Calculated properties

formula & system & theory & remark & ΔE relative to the polar phase [meV per 5-atom cell] \\
\hline
In$_2$S$_3$ monolayer (α-In$_2$Se$_3$ prototype) & at -4% biaxial strain, in a form with sixfold metals and the middle anion moved along a lattice vector, on the polar form's lattice & DFT-r2SCAN & not checked against measurements & -97.34 \\